Calculated properties

Task: estimate the optB88-vdW on rev-vdW-DF2 geometries result for an ordered monolayer of the alcohol C12H26O (R-OH → RO* + H*, R = dodecyl, H* on a surface anion) on unpassivated (110) face of rutile-structured TiO2 (2.61 molecules per nm², 1 per cell) (remark: this kind of calculation missed its lab check; sensitive to the slab's thickness; such changes were mostly too negative).
Answer: change in work function after coating, taken as the vacuum-level step with band bending neglected -1.28 eV

Task: estimate the r2SCAN+rVV10 result for a vacuum-separated Hf0.5Zr0.5O2 (-111) slab containing 6 cation layers and constructed from the monoclinic structure (space group P21/c) (Hf and Zr in alternate planes, with 2 H2O taken up on each face, doped with 1 Ti for Hf per 44 Å² cell, dopants in the outermost cation layer at the face with the higher vacuum level before doping) (remark: not checked against measurements; sensitive to the arrangement of H; the k-mesh can miss a band edge).
Answer: vacuum level minus VBM at the face whose vacuum level was higher before doping 6.66 eV, ionization energy of the face with the lower pre-doping vacuum level 6.51 eV, EA, face with the higher undoped vacuum level 3.19 eV, electron affinity at the face with the lower pre-doping vacuum level 3.03 eV and calculated E_g (counting any surface states) 3.5 eV

Task: estimate the RPBE//rev-vdW-DF2 result for the reaction Ir(MeCp)(cod)* → Ir(MeCp)* + cod* on Ir(111) precovered with 1.2 (MeCp) per nm² (1.61 nm² cell, cod: 1,5-cyclooctadiene) (remark: a lower path, on which other bonds change too, may exist; DFT didn't follow the whole path).
Answer: apparent activation energy relative to the gas-phase reactant 3.51 eV

Q: What does HSE06-D3//r2SCAN+rVV10 give for ZrCl4 adsorbed on hydroxylated α-Al2O3(0001), with 5.1 terminal OH and 5.1 bridging OH per nm² (coverage 0.73 per nm², intact) (remark: not checked against measurements; a bond of the surface opens)?
A: The electronic adsorption energy ΔE_ads, exothermic negative is -2.15 eV.

Task: estimate the hybrid DFT (HSE06) result for an O vacancy near the interface of monoclinic ZrO2(001) on amorphous SiO2 (1.9 Å into the amorphous SiO2 from interface 2, at a site bonded to 2 Si) (remark: one site in one model; not converged with the cell's size; this method missed its lab check).
Answer: U_eff (q = +1) -3.24 eV

Task: estimate the DFT (r2SCAN) result for an isolated 0.65 nm thick (11-20) slab of hexagonal MoP (No. 187) (4 atomic layers, with 5.6 Cl atoms/nm² adsorbed in an ordered layer on the top face) (remark: magnetic here, unlike the bulk, perhaps spuriously; functionals differ widely on its moments).
Answer: DOS(E_F) normalised by the number of atoms in the conductor 0.395 states/(eV atom)

Task: estimate the rev-vdW-DF2 result for the band of the O-H stretch of weakly hydrogen-bonded OH bonded to Si (the lower in wavenumber of 2 such; 2 modes per cell) at the reacting site before the step O-H* + HfCp2Me2 → O-Hf(C5H5)2Me* + CH4 on α-cristobalite SiO2(101) slab bearing 4.9 single silanols (≡Si-OH) per square nanometer of surface (1.6 nm² cell).
Answer: d_avg of the bonds involved in the stretching mode 0.981 Å

Q: What does HSE06 + one-dimensional multiphonon theory give for Ru on Cd's site in zinc-blende CdTe (F-43m) (net spin 4 μB at charge 0 and 3 μB at charge -1) (remark: depends on where the coupling is taken; such values missed their lab check badly, and real capture can be far faster)?
A: The direct multiphonon-emission cross section for conduction-band electron capture at 300 K, q = 0 is 3.8e-20 cm², the direct multiphonon-emission cross section for conduction-band electron capture at 150 K, q = 0 is 4.6e-21 cm², the direct multiphonon-emission cross section for conduction-band electron capture at 450 K, q = 0 is 8.8e-20 cm², the electron capture coefficient C_n at 300 K by direct multiphonon capture, initial charge state 0 is 1.4e-12 cm³/s and the local Arrhenius activation energy of the electron-capture cross-section σ_n at about 300 K, trap charge 0 before capture is 0.06 eV.